DFT results

hexagonal boron nitride, pair made of a Mg-for-B substitution and a vacant B site, at the measured lattice, charge -2; DFT-r2SCAN; atoms-in-molecules (AIM) charge of one boron atom 2.4 Å from the defect's center: 2.24 e; atoms-in-molecules (AIM) charge of one boron atom 2.9 Å from the defect's center: 2.17 e; atoms-in-molecules (AIM) charge of one nitrogen atom 2.9 Å from the defect's center: -2.21 e; atoms-in-molecules (AIM) charge of one nitrogen atom 3.1 Å from the defect's center: -2.23 e; atoms-in-molecules (AIM) charge of one boron atom 3.1 Å from the defect's center: 2.12 e; atoms-in-molecules (AIM) charge of one nitrogen atom 3.2 Å from the defect's center: -2.20 e